Compound & Symmetry & System & Method & Remark & Result \\
\hline
orthorhombic gadolinium ruthenium oxide (Gd3RuO7) & Cmc2_1 & O 1s core electrons, reference: IrO2, in space group 136 & r2SCAN meta-GGA & - & binding energy from the valence band top 528.08 eV; binding energy shift -1.92 eV; initial state part of the shift -2.85 eV; screening part of the shift 0.92 eV \\
monoclinic Ca4LaO10B3 & Cm & - & r2SCAN meta-GGA & signs depend on the cell's orientation & Pockels coefficient (r42) -2.15 pm/V; Pockels coefficient (r33) 1.30 pm/V; Pockels coefficient (r21) -1.21 pm/V; Pockels coefficient (r31) 1.19 pm/V; Pockels coefficient (r53) 1.13 pm/V; Pockels coefficient (r11) 0.74 pm/V \\
InSbSe4 & P2/m & at 300 K & r2SCAN+rVV10 & - & lattice thermal conductivity within one 100 nm grain (a) 0.56 W/(m K); lattice thermal conductivity within one 100 nm grain (b) 4.7 W/(m K); lattice thermal conductivity within one 100 nm grain (c) 3.9 W/(m K) \\
monoclinic calcium aluminum phosphide (Ca3Al2P4) & C2/c & calculated at 300 K & r2SCAN meta-GGA & - & frequency below which heat is carried (50%) 61 cm-1; frequency below which heat is carried (90%) 201 cm-1 \\
monoclinic strontium cobalt tungsten oxide (Sr2CoWO6) & P2_1/c & - & r2SCAN+U & - & highest mode slope 5.3 cm-1/GPa; highest mode Gruneisen parameter 0.95; least Gruneisen parameter of modes from 50 cm-1 -0.5; bulk modulus 149 GPa \\
tetragonal calcium zinc nitride (Ca2ZnN2) & I4/mmm & - & r2SCAN + spin-orbit coupling & The undoped crystal's own electrons and holes change the coefficient by 10 μV/K or more up to 10¹⁹ per cm³ at 900 K, and the second set's often at heavier doping and lower temperature too. Those values hang on the gap, and on giving electrons and holes the same relaxation time. r2SCAN usually makes a gap too narrow. HSE06 gives these bands a gap of 1.63 eV & undoped conductivity over relaxation time (a, 600 K) 0.0015 ×10¹⁸ per Ω m s; undoped conductivity over relaxation time (a, 900 K) 0.062 ×10¹⁸ per Ω m s; undoped conductivity over relaxation time (c, 600 K) 0.00010 ×10¹⁸ per Ω m s; undoped conductivity over relaxation time (c, 900 K) 0.0041 ×10¹⁸ per Ω m s \\
InGeF7 & P21 & - & r2SCAN meta-GGA & - & largest shear thickness coupling k2 2.0 %; largest clamped film e31f 0.31 C/m²; largest harvesting figure 1.2 GPa \\
Zn2Si2AsP3 & C2 & - & r2SCAN meta-GGA & - & isochoric specific heat at 298 K 0.478 J/(g K) \\
rhombohedral Y2CBr2 & R-3m & calculated at 300 K & r2SCAN+rVV10 & - & cubic forces at classical thermal displacements percent of harmonic 17; four phonon percent of heat carrying phonons scattering 6; tunnelling percent of conductivity 1 \\
orthorhombic magnesium chromium oxide (MgCrO4) & Cmcm & - & r2SCAN meta-GGA & - & mean on site force constant (Mg) 139 N/m; mean on site force constant (Cr) 1018 N/m; mean on site force constant (O) 285 N/m \\
tetragonal calcium lanthanum tantalum nitride (CaLa2Ta2N6) & I4/mmm & - & r2SCAN meta-GGA & - & electronic permittivity 9.41; ionic permittivity 63.7; refractive index 3.07; birefringence 0.510; reflectance below the gap 0.258; electronic polarisability 28.6 Å³ per formula unit \\
Cs2UO2Br4 & P21/c & - & r2SCAN + spin-orbit coupling & The holes are so heavy that they may hop rather than move in bands, which the calculation assumes & undoped Seebeck coefficient (900 K) 1052 μV/K \\